We ran DFT (r2SCAN) on Al substituting for Co at the coincidence interface of Si-terminated CoSi2(111) with Ta-terminated WC-type TaN(0001) (one solute atom per 0.86 nm², matched at 7:12 surface cells, rotated by 10.9°, TaN strained by -2.2% and -2.2%) (remark: not checked against measurements; an idealized interface, with no sites tried inside the TaN) and found that its min E$_{seg}$ vs. substitutional solute in bulk CoSi$_2$ (E$_{seg}$ < 0: segregation favored) is -1.02 eV.
When P substituting for Co at the Σ9 (221)[1-10] symmetric tilt grain boundary in fluorite CoSi2 (substituting on the most open Co site, one solute atom per 1.27 nm²) is calculated with DFT (r2SCAN) (remark: not checked against measurements), the energy of the segregated solute minus that of the solute on a substitutional site in bulk CoSi$_2$ is 0.13 eV.
When substitutional W on the Si site at the Si-terminated CoSi$_2$(111)/β-Si$_3$N$_4$(0001) coincidence interface (solute replacing the most compressed Si atom, one per 0.49 nm², 4:1 surface-cell coincidence, 0° rotation, strain on Si$_3$N$_4$ -1.2% and -1.2%) is calculated with DFT (r2SCAN) (remark: not checked against measurements; an idealized interface, with no sites tried inside the Si3N4; the solute relaxes over 1 Å off that site), the energy of the segregated solute minus that of the solute on a substitutional site in bulk CoSi$_2$ is 1.18 eV.
We ran DFT (r2SCAN) on Cl substituting for Si at the coincidence interface of Si-terminated CoSi2(111) with bcc Ta(110) (substituted for Si at a distance of 2.5 Å from the interface, solute areal density 1/(1.22 nm²), lattice-matched with 5:8 surface cells at a relative rotation of 24.7°, Ta lattice strained 0.5% and -1.5%) (remark: not checked against measurements; an idealized interface, with no sites tried inside the Ta) and found that its energy of the segregated solute minus that of the solute on a substitutional site in bulk CoSi$_2$ is 0.12 eV.